First-principles data

CHN(C)CHCHN* dissociation into CHCHN* and CHNC* on the Co/Si-terminated CoSi2(110) surface
functional: RPBE//rev-vdW-DF2
remark: not checked against measurements; the surface itself rearranges
reaction energy with each species adsorbed separately: -0.68 eV

glassy GaF3, reaction Ga* + 3 F* + NH3(g) → Ga vacancy + GaF3(NH3)(g) at a top Ga atom (originally bonded to 5 F), 1.39 nm^2 surface supercell
functional: ωB97M-V//r2SCAN+rVV10
remark: not checked against measurements; one site of one small amorphous model
energy of the overall reaction per atom removed: 1.32 eV

the reaction CH3OH* → CH3* + OH* on Ru(10-15) precovered with 2.2 tmm per nm², 1.35 nm² cell, tmm: trimethylenemethane
functional: harmonic transition-state theory on rev-vdW-DF2
remark: this method missed its lab check on clean surfaces' barriers; the layer has a lower arrangement that the search missed; counts from the reactant's rearranged layer; the search may have missed a lower arrangement of the layer
log10 of the reactive sticking probability at 300 °C, assuming no blocking by the layer: -8.6

Al3O3N glass, reaction Al-O + H2 → Al-H + H-O of one molecule with one Al-O bond, at one 1.74 Å bond picked for a low transition state, with the attacked Al bonded to 3 O and 1 N, and the leaving O to 3 Al at angles of 117° and 126° to the bond, with the molecule beside it, before it reacts
functional: r2SCAN+rVV10
remark: a learned potential made the glass
Bader charge on the attacked Al atom: 2.47 e
net atomic charge of the leaving O from Bader analysis: -1.66 e
Bader charge of the molecule's attacking hydrogen: 0.03 e
partial charge (Bader) on the transferred H: -0.06 e

diamond cubic Si (space group Fd-3m), Se on Si's site next to interstitial Ni, net spin 0 μB at charge +2 and 1 μB at charge +1
functional: r2SCAN + one-dimensional multiphonon theory with HSE06 coupling
remark: such values missed their lab check badly, and real capture can be far faster
hole-capture cross section of the +1 charge state at 300 K, direct multiphonon process: 6.1e-17 cm²

clean p(2×2)-reconstructed Ge(100) surface with asymmetric dimers, band of the skeletal bend at N bonded to two C, Ge and Hf (mixed with the Ge-N stretch of N bonded to two C, Ge and Hf; skeletal bend at Hf bonded to two Ge and three N; one mode per cell) at the reacting site after the step Hf(NMe2)4 → Hf(NMe2)3* + NMe2*, supercell cross-section 1.3 nm²
functional: PBEsol
remark: not checked against measurements; another conformer than in r2SCAN+rVV10; the product may have lower forms
surface-normal component of the infrared intensity per cell: 2.5 km/mol

(001)-oriented monoclinic HfO2 after surface hydroxylation (7.6 × 10¹⁴ OH/cm² in bridging sites), N atom (in C8H25N4Sn; bonded to 2 C and Sn) of reacted Sn(NMe2)4 (turned into C8H25N4Sn (with H from the slab, on Hf and O)), adsorption density 0.95 nm⁻²
functional: r2SCAN+rVV10
remark: other products may be lower
internuclear distance of the nitrogen-carbon bond: 1.44 Å
internuclear distance of the nitrogen-tin bond: 2.08 Å
vertical offset Δz from the highest non-H atom of the pre-adsorption surface: 3.7 Å

surface-bound CH3CH(CH2)CH3 on the mixed Al/Ru-terminated (110) plane of RuAl, cell cross-section 1.01 nm^2
functional: r2SCAN+rVV10//rev-vdW-DF2
remark: not checked against measurements; the slab's lower magnetic state isn't used
integral formation energy per adsorbate at 1.0 nm⁻², CH4(g)/H2(g) references: 1.90 eV
integral formation energy per adsorbate at 2.0 nm⁻², CH4(g)/H2(g) references: 1.85 eV
integral formation energy per adsorbate at 3.0 nm⁻², CH4(g)/H2(g) references: 1.91 eV
integral formation energy per adsorbate at 3.9 nm⁻², CH4(g)/H2(g) references: 2.03 eV
integral formation energy per adsorbate at 4.9 nm⁻², CH4(g)/H2(g) references: 2.52 eV

clean InP(110) surface after uptake of 2.7 Cl atoms/nm², removal of one surface atom as InCl3(g), 1.47 nm^2 surface supercell
functional: r2SCAN+rVV10
remark: not checked against measurements; a rebuilt layer, which a real surface needn't reach; an upper bound
energy required for removal at the least strongly held site found, any ligands being taken from the surface: 5.30 eV

α-cristobalite SiO2(101) with 4.9 single silanols per nm², band of the skeletal bend at C bonded to O and Ru (mixed with the skeletal bend at Ru bonded to seven C and O; antisymmetric Ru-C stretch of C bonded to O and Ru; the 2nd highest in wavenumber of 3 such; one mode per cell) at the reacting site before the step O-Ru(C5H5)(CO)2* + H2O → O-Ru(OH)(CO)2* + CpH (earlier: RuCpEt(CO)2 binds at O-H and loses Et as C2H6), 1.6 nm² cell
functional: r2SCAN+rVV10
assigned motion's contribution to the vibrational band: 40 %

polar o-phase of ZrO2 (Pca2₁), film orientation (101), biaxial strain +3%, switching mode uniform, path with polar and spacer layers exchanged
functional: r2SCAN+rVV10
mean anion shift relative to the cation sublattice: 0.477 Å
effective charge per anion over the polarisation reversal path: -1.92 e

Pca2_1 Hf0.5Zr0.5O2 (011) slab in vacuum (8 cation layers), polarization along the c axis, alternating Hf/Zr layers, per 37 Å² surface cell: 4 adsorbed H2O per side, 1 H⁺ moved from the positive to the negative side
functional: one-shot HSE06 on r2SCAN+rVV10 orbitals and geometries
remark: not checked against measurements; the bare film is only metastable
total adsorption energy E_ads of H2O per cell, referenced to the clean film (negative = exothermic): -8.986 eV

the aqueous conversion of [As(C3H2O4)(OH)2]⁻ (seesaw, singlet, ligand bound by 2 carboxyl O) to [As(C3H2O4)(OH)2]⁻ (trigonal pyramidal, singlet, ligand bound by 1 carboxyl O), ligand, in any protonation state: malonate
functional: ωB97M-V/SMD//B3LYP-D4 with no outer waters
remark: not checked against measurements
ΔG° at 25 °C: 8.8 kJ mol⁻¹

the reaction SiCl3OH* → SiCl3* + OH* on Si-terminated tetragonal WSi2(112) precovered with 12.9 O per nm², 1.24 nm² cell
functional: rev-vdW-DF2
remark: this method missed its lab check on clean surfaces' barriers; the surface itself rearranges; may include a further rebuilding of the surface; only an estimate, as no saddle converged
apparent activation energy relative to the gas-phase reactant: 0.73 eV

InGaZnO4 in the amorphous phase, O atom (bonded to 1 In, 1 Ga and 1 Zn; to 2 Ga and 1 Zn without the defect; 2.79 Å from the defect) at interstitial H (charge +1; as a hydroxyl; nearest metals Ga at 2.3 Å, In at 2.5 Å, Zn at 2.5 Å, In at 2.8 Å and In at 3.4 Å)
functional: LAK on r2SCAN geometries
remark: such values missed their lab check; a learned potential made the glass; includes a lasting rearrangement of the glass; the sign means little, as η is near 1
¹⁷O quadrupole coupling C_Q (eQV_zz/h): 4.22 MHz

one W adatom on the Rh(111) surface biaxially compressed by 3%
functional: transition-state theory on r2SCAN+rVV10 with PBEsol's prefactor
remark: not checked against measurements; the slab's magnetism may be an artefact
adatom hop rate per path along the easy diffusion direction at 25 °C: 4e+06 s⁻¹
adatom hop rate per path along the easy diffusion direction at 100 °C: 6e+07 s⁻¹
adatom hop rate per path along the easy diffusion direction at 250 °C: 1.3e+09 s⁻¹
adatom hop rate per path along the easy diffusion direction at 400 °C: 7.4e+09 s⁻¹

cyclo[C(CH2CH3)CH2CH2CH2CH2]* → cyclo[C(CH2CH3)CH2CH2CH2CH]* + H* on Ir(100)
functional: RPBE//rev-vdW-DF2
remark: not checked against measurements
reaction energy with each species adsorbed separately: -0.67 eV

amorphous indium-zinc oxide (1:3 In:Zn), In atom (bonded to 5 O; to 6 O without the defect; 2.51 Å from the defect) at an O vacancy (charge +2; the missing O was bonded to 2 In and 2 Zn; nearest metals Zn at 2.1 Å, Zn at 2.5 Å, In at 2.5 Å, Zn at 2.9 Å and In at 2.9 Å)
functional: r2SCAN
remark: not checked against measurements; a learned potential made the glass; includes a lasting rearrangement of the glass; without the cell's charged background, about 0.2 eV higher per unit of positive charge; with the core hole its sign may differ
initial-state In 1s core-level binding energy shift relative to the In average in the defect-free film: 0.22 eV
initial-state indium 1s core-electron binding energy minus that of the same atom without the defect: 0.52 eV

Mo(CO)6 on rutile SnO2(110) with a fluorinated surface of 4.7 terminal and 4.7 bridging F per nm², molecular adsorbate, areal density 0.78 nm⁻²
functional: r2SCAN+rVV10
remark: not checked against measurements; the gap nearly closes, so it's sensitive to the cell and method; depends on the slab's thickness
E_slab+ads − E_slab − E_ads,free: -0.76 eV

amorphous Al2O3 with 7.2 OH per nm², intact adsorbed HfCp2Me2, coverage 0.90 per nm²
functional: r2SCAN on r2SCAN+rVV10 geometries
remark: one small patch, and a learned potential made the glass; the surface is metastable, as it has a lower form
ΔE_vac relative to the adsorbate-free surface: 0.07 eV

wurtzite AlN, complex of a Ge substitutional on Al and a N self-interstitial (Ge_Al–N_i), charge -1, spin 1/2, about Cs symmetry, nucleus: Al with 4 N at 1.87 to 1.89 Å, 4.94 Å from the atom with the most spin, mean of 2 alike
functional: HSE06
remark: this charge is never the stable one; the isotropic part lacks core polarization
smallest-magnitude principal value of the ²⁷Al hyperfine tensor: 14.2 MHz
principal ²⁷Al hyperfine coupling of second-largest magnitude: 14.3 MHz
aluminum-27 A-tensor principal value with the largest magnitude: 16.6 MHz

MgSiO3 glass, reaction Si-O + H2 → Si-H + H-O of one molecule with one Si-O bond, at a 1.68 Å scissile bond chosen as representative, where the attacked silicon has 4 O ligands and the leaving oxygen binds 2 Si and 1 Mg at 90° and 154° to the bond
functional: PBE0-D3(BJ) on r2SCAN+rVV10 geometries
remark: the same calculation in r2SCAN+rVV10 missed its lab check on reaction energies; a learned potential made the glass; other bonds change too; the search is unsure in glasses with a metal
energy of reaction from the separated gas molecule and glass, negative when energetically favored: 1.51 eV

free-standing (-111) slab of monoclinic (P21/c) ZrO2 with 6 cation layers, bare, 1 Ta_Zr + 1 N_O per 44 Å² cell, dopants in the second cation layer
functional: r2SCAN+rVV10
remark: not checked against measurements
effective coordination number averaged over Ta sites: 6.7
average Ta bond length: 2.067 Å
mean Bader charge q_B of tantalum: 2.92 e
mean cation coordination number of N: 4
average N bond length: 2.130 Å
mean Bader charge q_B of nitrogen: -1.63 e

Cl transfer from adsorbed SiH2Cl2 to the surface, leaving adsorbed SiH2Cl, on Si-terminated C54-TiSi2(111) already bearing 1.7 C6H6 per square nanometer, cell cross-section 1.82 nm^2
functional: rev-vdW-DF2
remark: not checked against measurements; it may split as it lands
reaction energy with each species adsorbed separately: -0.35 eV